First-principles data

[r2SCAN+rVV10] MFM capacitor at 0 V (ferroelectric: tetragonal P4mm KNbO3 (001), both electrodes: Al (001)), 17 cation planes thick, ending in KO, fcc Al strained to fit the film, abrupt single-domain model, planes counted from the interface that the polarization points away from (remark: not checked against measurements; an electrode reconstructed): polar cation–anion off-centring along the film normal in cation layer 13 = 0.00 Å, polar cation–anion off-centring along the film normal in cation layer 14 = -0.02 Å, polar cation–anion off-centring along the film normal in cation layer 15 = -0.04 Å, polar cation–anion off-centring along the film normal in cation layer 16 = -0.04 Å, polar cation–anion off-centring along the film normal in cation layer 17 = -0.29 Å
[rev-vdW-DF2] reaction 11 Al(C2H5)3(g) + RuF5(g) → RuAl6(s) + 5 Al(C2H5)2F(g) + 23/2 C2H4(g) + 23/2 C2H6(g) (remark: this method missed its lab check, putting depositions too far uphill): reaction energy without zero-point or thermal corrections = -12.23 eV, ΔG at 200 °C with each gas at 1 bar = -22.22 eV, ΔG at 300 °C with each gas at 1 bar = -24.20 eV, ΔG at 400 °C with each gas at 1 bar = -26.10 eV
[ωB97M-V//ωB97X-D3(BJ)] gas-phase ion-pair formation e⁻ + BEt2 → BEt⁺ (rearranged) + C2H5⁻ + e⁻ (remark: not checked against measurements): E_th (thermochemical, 0 K) = 11.76 eV
[transition-state theory on ωB97M-V//r2SCAN+rVV10] amorphous SiO2 surface bearing 4.1 OH groups per nm², AsH3 adsorbed, 1.45 nm² of surface per supercell (remark: not checked against measurements; one patch of a glass that a learned potential made; the slab has a lower form): Arrhenius activation energy of molecular desorption at 250 °C = 0.30 eV, log10 of the rate coefficient for molecular desorption in s⁻¹ at 150 °C = 11.0, log10 of the rate coefficient for molecular desorption in s⁻¹ at 250 °C = 11.7, log10 of the rate coefficient for molecular desorption in s⁻¹ at 350 °C = 12.1, log10 of the rate coefficient for molecular desorption in s⁻¹ at 450 °C = 12.4
[ωB97M-V//ωB97X-D3(BJ)] dissociation of gas-phase HfHF2⁺ into HfF2⁺ and H (remark: not checked against measurements): dissociation energy D_0 = 3.01 eV
[RPBE//r2SCAN+rVV10] clean Ru(0001), reaction OctPO3H2 → C8H18O3P* + H* (by C-H scission; OctPO3H2 = octylphosphonic acid), 1.57 nm² of surface per supercell (remark: r2SCAN+rVV10 missed its lab check on barriers; crowded by its periodic images): activation barrier from the adsorbed state = 1.19 eV, E_TS − E(separated reactants) = 1.63 eV
[HSE06 + transition-state theory with a kT/h prefactor] V_N near the SiO2/GaN interface on the polar faces of GaN, 1.3 Å into the GaN from interface 1, the Ga face, (0001), of GaN against SiO2, total charge +2, reaction: H in the N vacancy → the vacancy + H on a nearby anion (remark: one path at one site in one model; not checked against measurements): order of magnitude, log10(k/s⁻¹), of the forward rate with zero-point vibrational energy correction at 125 °C = -3.4, order of magnitude, log10(k/s⁻¹), of the forward rate with zero-point vibrational energy correction at 400 °C = 3.5, base-10 logarithm of the reverse rate constant (s⁻¹) including zero-point energy at 125 °C = -8.0, base-10 logarithm of the reverse rate constant (s⁻¹) including zero-point energy at 400 °C = 0.8
[PBEsol on HSE06 geometries] bixbyite In2O3 in Ia-3, interstitial F next to interstitial F, charge -1, spin 1/2, about C1 symmetry, nucleus: In with 6 O at 2.12 to 2.26 Å, 2.26 Å from the atom with the most spin: ¹¹⁵In nuclear quadrupole coupling constant = 118 MHz, atomic spin population (Voronoi partitioning) = -0.003 electrons